Calculated properties

## tetragonal Mn2RuRh9 [P4/mmm]
DFT-r2SCAN results
volume: 14 Å³/atom

## orthorhombic Co2PdZn8 [Immm]
DFT-r2SCAN results
volume: 14 Å³/atom

## La4CoSb [P21/m]
DFT-r2SCAN results
volume: 31 Å³/atom

## monoclinic CsCaHgCl5 [C2/c]
r2SCAN+rVV10 results
volume: 32 Å³/atom

## rhombohedral Ba3CaMg8 [R3m]
DFT-r2SCAN results
volume: 33 Å³/atom

## orthorhombic Sr3CaMn2Ti2O12 [Cmm2]
r2SCAN+U results
volume: 11 Å³/atom

## NiCu5Au6 [Immm]
DFT-r2SCAN results
volume: 14 Å³/atom

## tetragonal Ni9SnSi2 [P4/mmm]
DFT-r2SCAN results
volume: 11 Å³/atom

## orthorhombic ZrCuGe [Pnma]
DFT-r2SCAN results
volume: 16 Å³/atom

## cubic ScAu2Zn [Fm-3m]
DFT-r2SCAN results
volume: 17 Å³/atom

## monoclinic Zr4PSe5 [C2/m]
DFT-r2SCAN results
volume: 23 Å³/atom

## Ba2Au4Ge3As [P-4m2]
DFT-r2SCAN results
volume: 23 Å³/atom

## cubic ZrCu2Zn20 [Fd-3m]
DFT-r2SCAN results
volume: 14 Å³/atom

## tetragonal La2IrPdP2O2 [P-4m2]
DFT-r2SCAN results
volume: 18 Å³/atom

## tetragonal Pt2FeGa [I4/mmm]
DFT-r2SCAN results
volume: 14 Å³/atom

## tetragonal NbNi6Zn [P4/mmm]
DFT-r2SCAN results
volume: 11 Å³/atom